When H2 adsorbed on amorphous WO3 with 4.1 OH per nm² (a model of tungsten's native oxide), carrying the product of O-H* + Mo(NMe2)4 → O-Mo(NMe2)3* + HNMe2 (1.46 nm² surface unit cell, gas-phase pressure of 10 Pa) is calculated with transition-state theory on r2SCAN+rVV10 (remark: not checked against measurements; one patch of a glass that a learned potential made; the precursor's own reaction is doubtful), the log10 of the equilibrium fractional coverage by the intact molecule at 250 °C, ignoring reactions is -7.4. When Hf(NO3)4 adsorbed on a full inhibitor layer of acetic acid (bound by AcOH + OH* → C2H3O2* + H2O; 6.7 per nm²), less one molecule per cell, on amorphous HfO2 film surface with an areal OH density of 6.7/nm² (1.19 nm² surface unit cell, gas-phase pressure of 10 Pa) is calculated with transition-state theory on HSE06-D3(BJ)//r2SCAN+rVV10 (remark: not checked against measurements; one patch of a glass that a learned potential made; with estimated vibrations), the log10 of the equilibrium fractional coverage by the intact molecule at 250 °C, ignoring reactions is -2.7. When methoxo(methyl)bis(methylcyclopentadienyl)hafnium adsorbed on dried amorphous SiO2, with strained, exposed Si and 1.4 free OH per nm² (1.45 nm² cell, gas at 10 Pa) is calculated with transition-state theory on rev-vdW-DF2//r2SCAN+rVV10 (remark: not checked against measurements; one patch of a glass that a learned potential made; the slab has a lower form), the log10 of the equilibrium fractional coverage by the intact molecule at 250 °C, ignoring reactions is -1.9. We ran transition-state theory on r2SCAN+rVV10 on tricarbonyl(trimethylenemethane)ruthenium adsorbed on a full inhibitor layer of butanethiol (bound by BuSH + OH* → C4H9S* + H2O; 5.7 per nm²) on wz-CoO(0001) with 5.7 bridging OH nm⁻², as a model of the native oxide on cobalt (1.40 nm² surface unit cell, gas-phase pressure of 10 Pa) (remark: not checked against measurements; with estimated vibrations) and found that its log10 of the equilibrium fractional coverage by the intact molecule at 250 °C, ignoring reactions is -10.8. We ran transition-state theory on r2SCAN+rVV10 on MoCl5 adsorbed on a full inhibitor layer of butanethiol (bound by BuSH → C4H9S* + ½ H2; 5.0 per nm²), less one molecule per cell, on Mo(110) + (2×1)-O(3-fold hollow) at θ = 1/2 (1.82 nm² surface unit cell, gas-phase pressure of 10 Pa) (remark: not checked against measurements; each molecule is taken to wait as the bound ion; the adsorbed precursor is ionized, so this holds only at about one per cell; the reference layer relaxed to a lower form; with estimated vibrations) and found that its log10 of the equilibrium fractional coverage by the intact molecule at 400 °C, ignoring reactions is -1.3. We ran transition-state theory on rev-vdW-DF2//r2SCAN+rVV10 on HfCl4 adsorbed on a full inhibitor layer of (dimethylamino)trimethylsilane (bound by SiMe3(NMe2) + H* → SiC3H9* + C2H7N; 2.8 per nm²) on hydroxylated wz-ZnO(0001) slab with a bridging OH surface density of 5.6 nm⁻² (1.44 nm² surface unit cell, gas-phase pressure of 10 Pa) (remark: not checked against measurements; it binds more strongly between the inhibitors; rates may be too high at low temperature; the polar slab has an unscreened field; with estimated vibrations) and found that its log10 of the equilibrium fractional coverage by the intact molecule at 250 °C, ignoring reactions is -10.7. When bis(ethylcyclopentadienyl)ruthenium adsorbed on a full inhibitor layer of (diethylamino)trimethylsilane (bound by SiMe3(NEt2) → SiC7H18N* + ½ H2; 1.9 per nm²) on bare Ru(0001) (1.57 nm² cell, gas at 10 Pa) is calculated with transition-state theory on optB88-vdW//r2SCAN+rVV10 (remark: not checked against measurements; with estimated vibrations), the log10 of the equilibrium fractional coverage by the intact molecule at 250 °C, ignoring reactions is -7.4. We ran transition-state theory on r2SCAN+rVV10 on dicarbonyl(cyclopentadienyl)cobalt adsorbed on a full inhibitor layer of acetic acid (bound by AcOH → C2H3O2* + ½ H2; 6.7 per nm²) on clean copper (111) surface (1.48 nm² surface unit cell, gas-phase pressure of 10 Pa) (remark: not checked against measurements; with estimated vibrations) and found that its log10 of the equilibrium fractional coverage by the intact molecule at 250 °C, ignoring reactions is -9.7. We ran transition-state theory on optB88-vdW//r2SCAN+rVV10 on tris(cyclopentadienyl)lanthanum adsorbed on a full inhibitor layer of butanethiol (bound by BuSH → C4H9S* + ½ H2; 6.1 per nm²), less one molecule per cell, on clean tungsten (110) surface (1.48 nm² surface unit cell, gas-phase pressure of 10 Pa) (remark: not checked against measurements; the reference layer relaxed to a lower form; with estimated vibrations) and found that its log10 of the equilibrium fractional coverage by the intact molecule at 250 °C, ignoring reactions is -4.7. When tricarbonyl(2,3-dimethylbutadiene)ruthenium adsorbed on F-terminated amorphous Al2O3 (7.2 F nm⁻²) (1.11 nm² surface unit cell, gas-phase pressure of 10 Pa) is calculated with transition-state theory on HSE06-D3(BJ)//r2SCAN+rVV10 (remark: not checked against measurements; one patch of a glass that a learned potential made; the slab has a lower form), the log10 of the equilibrium fractional coverage by the intact molecule at 250 °C, ignoring reactions is -3.5. When MoCl5 adsorbed on a full inhibitor layer of phenol (bound by phenol → C6H5O* + ½ H2; 5.6 per nm²), less one molecule per cell, on TiN(100) (clean surface) (1.78 nm² surface unit cell, gas-phase pressure of 10 Pa) is calculated with transition-state theory on optB88-vdW//r2SCAN+rVV10 (remark: not checked against measurements; each molecule is taken to wait as the bound ion; its electronic state is in doubt; the adsorbed precursor has a lower state, perhaps behind a barrier; the adsorbed precursor is ionized, so this holds only at about one per cell; with estimated vibrations), the log10 of the equilibrium fractional coverage by the intact molecule at 400 °C, ignoring reactions is -0.2. When tetrakis(dimethylamido)hafnium adsorbed on a full inhibitor layer of bis(dimethylamino)dimethylsilane (bound by SiMe2(NMe2)2 → SiC4H12N* + C2H6N*; 1.3 per nm²), less one molecule per cell, on distorted bare cubic TaN(100) surface (1.54 nm² surface unit cell, gas-phase pressure of 10 Pa) is calculated with transition-state theory on rev-vdW-DF2//r2SCAN+rVV10 (remark: not checked against measurements; its electronic state is in doubt; the ideal slab's distortion is peculiar to this cell; with estimated vibrations), the log10 of the equilibrium fractional coverage by the intact molecule at 250 °C, ignoring reactions is 0.0. When tris(acetylacetonato)iridium adsorbed on NH2/NH-terminated amorphous Si3N4 (4.3 NH2/nm², 4.3 NH/nm²) (2.33 nm² surface unit cell, gas-phase pressure of 10 Pa) is calculated with transition-state theory on ωB97M-V//r2SCAN+rVV10 (remark: not checked against measurements; one patch of a glass that a learned potential made; the slab has a lower form), the log10 of the equilibrium fractional coverage by the intact molecule at 250 °C, ignoring reactions is -4.9. When HfCl4 adsorbed on a full inhibitor layer of acetic acid (bound by AcOH + OH* → C2H3O2* + H2O; 4.5 per nm²), less one molecule per cell, on hydroxylated monoclinic ZrO2(-111), with 4.5 bridging OH per nm² (1.33 nm² cell, gas at 10 Pa) is calculated with transition-state theory on r2SCAN+rVV10 (remark: not checked against measurements; with estimated vibrations), the log10 of the equilibrium fractional coverage by the intact molecule at 250 °C, ignoring reactions is 0.0. We ran transition-state theory on optB88-vdW//r2SCAN+rVV10 on Mo(CO)6 adsorbed on Si0.5Ge0.5(100) terminated with OH on the Si atom and H on the Ge atom of every dimer, on alternate sides of the row (1.22 nm² surface unit cell, gas-phase pressure of 10 Pa) (remark: not checked against measurements; one random arrangement of the alloy) and found that its log10 of the equilibrium fractional coverage by the intact molecule at 250 °C, ignoring reactions is -7.1. We ran transition-state theory on rev-vdW-DF2//r2SCAN+rVV10 on HfCl4 adsorbed on a full inhibitor layer of (dimethylamino)trimethylsilane (bound by SiMe3(NMe2) + H* → SiC3H9* + C2H7N; 2.3 per nm²) on hydroxylated rutile SnO2(110), with 4.7 terminal OH and 4.7 bridging OH per nm² (1.29 nm² surface unit cell, gas-phase pressure of 10 Pa) (remark: not checked against measurements; sensitive to the slab's thickness; with estimated vibrations) and found that its log10 of the equilibrium fractional coverage by the intact molecule at 250 °C, ignoring reactions is -11.0.